1. a-Al₂O₃ with a surface OH coverage of 7.2 per nm², MoO2Cl2 adsorbed on a full inhibitor layer of (diethylamino)trimethylsilane (bound by SiMe3(NEt2) + H* → SiC3H9* + C4H11N; 2.7 per nm²), supercell area 1.11 nm², p_gas = 10 Pa: transition-state theory on rev-vdW-DF2//r²SCAN+rVV10 (remark: not checked against measurements; one patch of a glass that a learned potential made; the slab has a lower form; with estimated vibrations) log10 of the equilibrium fractional coverage by the intact molecule, ignoring reactions (400 °C) -11.4
2. TiN(100) (clean surface), MoO2Cl2 adsorbed on a full inhibitor layer of trimethoxy(phenyl)silane (bound by SiPh(OMe)3 → SiC8H11O2* + CH3O*; 1.1 per nm²), less one molecule per cell,, supercell area 1.78 nm², p_gas = 10 Pa: transition-state theory on rev-vdW-DF2//r²SCAN+rVV10 (remark: not checked against measurements; with estimated vibrations) log10 of the equilibrium fractional coverage by the intact molecule, ignoring reactions (400 °C) 0.0
3. clean tungsten (110) surface, tetrakis(ethylmethylamido)hafnium adsorbed on a full inhibitor layer of butanal (bound by butanal → C4H7O* + ½ H2; 4.0 per nm²), supercell area 1.48 nm², p_gas = 10 Pa: transition-state theory on optB88-vdW//r²SCAN+rVV10 (remark: not checked against measurements; with estimated vibrations) log10 of the equilibrium fractional coverage by the intact molecule, ignoring reactions (250 °C) -8.6
4. a-SiO₂ with a surface OH coverage of 4.1 per nm², (cyclopentadienyl)trimethoxohafnium adsorbed on a full inhibitor layer of bis(dimethylamino)dimethylsilane (bound by SiMe2(NMe2)2 + H* → SiC4H12N* + C2H7N; 2.1 per nm²), supercell area 1.45 nm², p_gas = 10 Pa: transition-state theory on optB88-vdW//r²SCAN+rVV10 (remark: not checked against measurements; one patch of a glass that a learned potential made; the slab has a lower form; with estimated vibrations) log10 of the equilibrium fractional coverage by the intact molecule, ignoring reactions (250 °C) -5.3
5. clean ruthenium (0001) surface, (ethylcyclopentadienyl)(pyrrolyl)ruthenium adsorbed on a full inhibitor layer of bis(dimethylamino)dimethylsilane (bound by SiMe2(NMe2)2 → SiC6H17N2* + ½ H2; 1.9 per nm²), less one molecule per cell,, supercell area 1.57 nm², p_gas = 10 Pa: transition-state theory on optB88-vdW//r²SCAN+rVV10 (remark: not checked against measurements; with estimated vibrations) log10 of the equilibrium fractional coverage by the intact molecule, ignoring reactions (250 °C) 0.0
6. clean molybdenum (110) surface, MoCl5 adsorbed on a full inhibitor layer of butanethiol (bound by BuSH → C4H9S* + ½ H2; 5.9 per nm²), supercell area 1.54 nm², p_gas = 10 Pa: transition-state theory on rev-vdW-DF2//r²SCAN+rVV10 (remark: not checked against measurements; each molecule is taken to wait as the bound ion; it binds more strongly between the inhibitors; the adsorbed precursor is ionized, so this holds only at about one per cell; with estimated vibrations) log10 of the equilibrium fractional coverage by the intact molecule, ignoring reactions (400 °C) -3.9
7. clean copper (111) surface, HfI4 adsorbed on a full inhibitor layer of 3-hexyne (bound by hexyne → C6H9* + ½ H2; 2.7 per nm²), less one molecule per cell,, supercell area 1.48 nm², p_gas = 10 Pa: transition-state theory on rev-vdW-DF2//r²SCAN+rVV10 (remark: not checked against measurements; the inhibitors move aside, over an unknown barrier; with estimated vibrations) log10 of the equilibrium fractional coverage by the intact molecule, ignoring reactions (250 °C) 0.0
8. amorphous MoO3 with 4.1 OH per nm² (a model of molybdenum's native oxide), HfCl4 adsorbed on a full inhibitor layer of butylphosphonic acid (bound by BuPO3H2 + OH* → PC4H10O3* + H2O; 3.4 per nm²), 1.46 nm² cell, gas at 10 Pa: transition-state theory on r²SCAN+rVV10 (remark: not checked against measurements; a structure isn't fully relaxed; one patch of a glass that a learned potential made; with estimated vibrations) log10 of the equilibrium fractional coverage by the intact molecule, ignoring reactions (250 °C) -1.0
9. amorphous Si₃N₄ with surface densities of 4.3 NH₂ and 4.3 NH per nm², MoO2Br2 adsorbed on a full inhibitor layer of acetic acid (bound by AcOH + NH2* → C2H3O2* + NH3; 4.3 per nm²), less one molecule per cell,, supercell area 1.16 nm², p_gas = 10 Pa: transition-state theory on optB88-vdW//r²SCAN+rVV10 (remark: not checked against measurements; one patch of a glass that a learned potential made; the slab has a lower form; with estimated vibrations) log10 of the equilibrium fractional coverage by the intact molecule, ignoring reactions (400 °C) -4.0
10. a-HfO₂ with a surface OH coverage of 6.7 per nm², H2O adsorbed on a full inhibitor layer of butylphosphonic acid (bound by BuPO3H2 + OH* → PC4H10O3* + H2O; 3.3 per nm²), supercell area 1.19 nm², p_gas = 10 Pa: transition-state theory on HSE06-D3(BJ)//r²SCAN+rVV10 (remark: r2SCAN+rVV10 missed its lab check on layers' densities and losses; includes a rearrangement of the surface; one patch of a glass that a learned potential made) log10 of the equilibrium fractional coverage by the intact molecule, ignoring reactions (250 °C) -5.8
11. Si(100)-(2×1), with one H on each dimer atom, tetrakis(dimethylamido)molybdenum adsorbed, 1.18 nm² cell, gas at 10 Pa: transition-state theory on optB88-vdW//r²SCAN+rVV10 (remark: not checked against measurements; an electron probably moves on adsorption) log10 of the equilibrium fractional coverage by the intact molecule, ignoring reactions (250 °C) -6.3